Compound & System & Functional & Remark & Result \\
\hline
amorphous SiO$_2$ with 4.1 OH/nm² & bis(ethylcyclopentadienyl)ruthenium adsorbed on a full inhibitor layer of butyltrihydroxysilane (bound by Si(nBu)(OH)3 + H* → SiC4H11O2* + H2O; 2.8 per nm²), 1.45 nm² periodic slab model & transition-state theory on rev-vdW-DF2//r²SCAN+rVV10 & not checked against measurements; one patch of a glass that a learned potential made; the slab has a lower form; with estimated vibrations & Arrhenius activation energy of molecular desorption at 250 °C 0.66 eV; log10 of the rate constant for non-dissociative desorption in s⁻¹ at 150 °C 10.4; log10 of the rate constant for non-dissociative desorption in s⁻¹ at 250 °C 11.9; log10 of the rate constant for non-dissociative desorption in s⁻¹ at 350 °C 12.9 \\
amorphous Al$_2$O$_3$ with 7.2 OH/nm² & MoO2Cl2 adsorbed on a full inhibitor layer of pyridine (bound by pyridine → pyridine*; 0.9 per nm²), 1.11 nm² periodic slab model & transition-state theory on r²SCAN+rVV10 & not checked against measurements; one patch of a glass that a learned potential made; the slab has a lower form; with estimated vibrations & Arrhenius activation energy of molecular desorption at 400 °C 1.63 eV; log10 of the pre-exponential for desorption of the adsorbed molecule without reaction, in s⁻¹, at 400 °C 17.3; log10 of the rate constant for non-dissociative desorption in s⁻¹ at 250 °C 1.6; log10 of the rate constant for non-dissociative desorption in s⁻¹ at 400 °C 5.1; log10 of the rate constant for non-dissociative desorption in s⁻¹ at 550 °C 7.3 \\
Mo native oxide, modeled as a-MoO$_3$ with 4.1 OH/nm² & dichlorobis(cyclopentadienyl)hafnium adsorbed, 1.46 nm² periodic slab model & transition-state theory on rev-vdW-DF2//r²SCAN+rVV10 & not checked against measurements; one patch of a glass that a learned potential made & Arrhenius activation energy of molecular desorption at 250 °C 0.76 eV; log10 of the rate constant for non-dissociative desorption in s⁻¹ at 150 °C 9.2; log10 of the rate constant for non-dissociative desorption in s⁻¹ at 250 °C 11.0; log10 of the rate constant for non-dissociative desorption in s⁻¹ at 350 °C 12.2; log10 of the rate constant for non-dissociative desorption in s⁻¹ at 450 °C 13.0 \\
clean molybdenum (110) surface & MoO2Cl2 adsorbed on a full inhibitor layer of butylphosphonic acid (bound by BuPO3H2 → PC4H10O3* + ½ H2; 5.9 per nm²), 1.54 nm² periodic slab model & transition-state theory on rev-vdW-DF2//r²SCAN+rVV10 & not checked against measurements; the adsorbed precursor is ionized, so this holds only at about one per cell; with estimated vibrations & Arrhenius activation energy of molecular desorption at 400 °C 0.50 eV; log10 of the rate constant for non-dissociative desorption in s⁻¹ at 250 °C 11.5; log10 of the rate constant for non-dissociative desorption in s⁻¹ at 400 °C 12.7 \\
clean (100)-oriented TiN surface & diethyl sulfide adsorbed, 1.16 nm² periodic slab model & transition-state theory on optB88-vdW//r²SCAN+rVV10 & not checked against measurements & Arrhenius activation energy of molecular desorption at 250 °C 0.96 eV; log10 of the rate constant for non-dissociative desorption in s⁻¹ at 150 °C 5.3; log10 of the rate constant for non-dissociative desorption in s⁻¹ at 250 °C 7.5; log10 of the rate constant for non-dissociative desorption in s⁻¹ at 350 °C 9.0; log10 of the rate constant for non-dissociative desorption in s⁻¹ at 450 °C 10.0 \\
clean ruthenium (0001) surface & Hf(NO3)4 adsorbed on a full inhibitor layer of (dimethylamino)trimethylsilane (bound by SiMe3(NMe2) → SiC5H14N* + ½ H2; 1.9 per nm²), less one molecule per cell,, 1.57 nm² periodic slab model & transition-state theory on optB88-vdW//r²SCAN+rVV10 & not checked against measurements; with estimated vibrations & Arrhenius activation energy of molecular desorption at 250 °C 2.54 eV; log10 of the rate constant for non-dissociative desorption in s⁻¹ at 150 °C -11.4; log10 of the rate constant for non-dissociative desorption in s⁻¹ at 250 °C -5.6; log10 of the rate constant for non-dissociative desorption in s⁻¹ at 350 °C -1.7 \\
amorphous Ta2O5 with 4.7 OH per nm² & bis(ethylcyclopentadienyl)ruthenium adsorbed on a full inhibitor layer of acetic acid (bound by AcOH + OH* → C2H3O2* + H2O; 3.9 per nm²), 1.27 nm² cell & transition-state theory on ωB97M-V//r²SCAN+rVV10 & not checked against measurements; one patch of a glass that a learned potential made; the slab has a lower form; with estimated vibrations & Arrhenius activation energy of molecular desorption at 250 °C 0.83 eV; log10 of the rate constant for non-dissociative desorption in s⁻¹ at 150 °C 8.4; log10 of the rate constant for non-dissociative desorption in s⁻¹ at 250 °C 10.3; log10 of the rate constant for non-dissociative desorption in s⁻¹ at 350 °C 11.5 \\
a-Si$_3$N$_4$ with 4.3 NH$_2$/nm² and 4.3 NH/nm² & aniline adsorbed, 1.16 nm² periodic slab model & transition-state theory on r²SCAN+rVV10 & not checked against measurements; one patch of a glass that a learned potential made; the reference surface relaxed to a lower form; the slab has a lower form & Arrhenius activation energy of molecular desorption at 250 °C 0.78 eV; log10 of the pre-exponential for desorption of the adsorbed molecule without reaction, in s⁻¹, at 250 °C 17.1; log10 of the rate constant for non-dissociative desorption in s⁻¹ at 150 °C 7.8; log10 of the rate constant for non-dissociative desorption in s⁻¹ at 250 °C 9.6; log10 of the rate constant for non-dissociative desorption in s⁻¹ at 350 °C 10.8; log10 of the rate constant for non-dissociative desorption in s⁻¹ at 450 °C 11.7 \\
clean (001) surface of C54-TiSi$_2$ & RuO4 adsorbed, 1.57 nm² periodic slab model & transition-state theory on optB88-vdW//r²SCAN+rVV10 & not checked against measurements; includes a rearrangement of the surface; the adsorbed molecule has a nearly broken bond; the slab has a lower form & Arrhenius activation energy of molecular desorption at 250 °C 6.85 eV; log10 of the rate constant for non-dissociative desorption in s⁻¹ at 150 °C -63.9; log10 of the rate constant for non-dissociative desorption in s⁻¹ at 250 °C -48.3; log10 of the rate constant for non-dissociative desorption in s⁻¹ at 350 °C -37.7; log10 of the rate constant for non-dissociative desorption in s⁻¹ at 450 °C -30.1 \\
amorphous WO3 with 4.1 OH per nm² (a model of tungsten's native oxide) & HfI4 adsorbed, 1.46 nm² cell & transition-state theory on r²SCAN+rVV10 & not checked against measurements; one patch of a glass that a learned potential made & Arrhenius activation energy of molecular desorption at 250 °C 1.17 eV; log10 of the pre-exponential for desorption of the adsorbed molecule without reaction, in s⁻¹, at 250 °C 17.8; log10 of the rate constant for non-dissociative desorption in s⁻¹ at 150 °C 3.8; log10 of the rate constant for non-dissociative desorption in s⁻¹ at 250 °C 6.5; log10 of the rate constant for non-dissociative desorption in s⁻¹ at 350 °C 8.3; log10 of the rate constant for non-dissociative desorption in s⁻¹ at 450 °C 9.6 \\
amorphous HfO$_2$ with 6.7 OH/nm² & tetrakis(tert-butoxo)hafnium adsorbed on a full inhibitor layer of acetic acid (bound by AcOH + OH* → C2H3O2* + H2O; 6.7 per nm²), 1.19 nm² periodic slab model & transition-state theory on optB88-vdW//r²SCAN+rVV10 & not checked against measurements; crowded by its periodic images; one patch of a glass that a learned potential made; with estimated vibrations & Arrhenius activation energy of molecular desorption at 250 °C 1.59 eV; log10 of the rate constant for non-dissociative desorption in s⁻¹ at 150 °C 6.2; log10 of the rate constant for non-dissociative desorption in s⁻¹ at 250 °C 9.9; log10 of the rate constant for non-dissociative desorption in s⁻¹ at 350 °C 12.3 \\
clean copper (111) surface & CF3C2H4SH adsorbed, 0.88 nm² periodic slab model & transition-state theory on optB88-vdW//r²SCAN+rVV10 & not checked against measurements & Arrhenius activation energy of molecular desorption at 250 °C 0.74 eV; log10 of the rate constant for non-dissociative desorption in s⁻¹ at 150 °C 8.7; log10 of the rate constant for non-dissociative desorption in s⁻¹ at 250 °C 10.4; log10 of the rate constant for non-dissociative desorption in s⁻¹ at 350 °C 11.5; log10 of the rate constant for non-dissociative desorption in s⁻¹ at 450 °C 12.3 \\
bare W(110) & HfCl4 adsorbed on a full inhibitor layer of bis(dimethylamino)dimethylsilane (bound by SiMe2(NMe2)2 → SiC4H12N* + C2H6N*; 1.3 per nm²), less one molecule per cell,, 1.48 nm² cell & transition-state theory on optB88-vdW//r²SCAN+rVV10 & not checked against measurements; with estimated vibrations & Arrhenius activation energy of molecular desorption at 250 °C 2.52 eV; log10 of the rate constant for non-dissociative desorption in s⁻¹ at 150 °C -11.7; log10 of the rate constant for non-dissociative desorption in s⁻¹ at 250 °C -5.9; log10 of the rate constant for non-dissociative desorption in s⁻¹ at 350 °C -2.0 \\
Cu$_2$O(100) model of the Cu native oxide, with 5.6 bridging OH sites per nm² & 3-hexyne adsorbed, 1.43 nm² periodic slab model & transition-state theory on HSE06-D3(BJ)//r²SCAN+rVV10 & not checked against measurements & Arrhenius activation energy of molecular desorption at 250 °C 0.74 eV; log10 of the rate constant for non-dissociative desorption in s⁻¹ at 150 °C 7.9; log10 of the rate constant for non-dissociative desorption in s⁻¹ at 250 °C 9.7; log10 of the rate constant for non-dissociative desorption in s⁻¹ at 350 °C 10.8; log10 of the rate constant for non-dissociative desorption in s⁻¹ at 450 °C 11.6 \\
amorphous Si$_2$N$_2$O substrate exposing 1.7 NH$_2$, 3.4 OH and 3.4 NH sites per square nanometer & MoF6 adsorbed, 1.18 nm² periodic slab model & transition-state theory on optB88-vdW//r²SCAN+rVV10 & not checked against measurements; includes a surface proton's move; one patch of a glass that a learned potential made; the slab has a lower form & Arrhenius activation energy of molecular desorption at 250 °C 1.07 eV; log10 of the rate constant for non-dissociative desorption in s⁻¹ at 150 °C 5.8; log10 of the rate constant for non-dissociative desorption in s⁻¹ at 250 °C 8.2; log10 of the rate constant for non-dissociative desorption in s⁻¹ at 350 °C 9.9; log10 of the rate constant for non-dissociative desorption in s⁻¹ at 450 °C 11.0 \\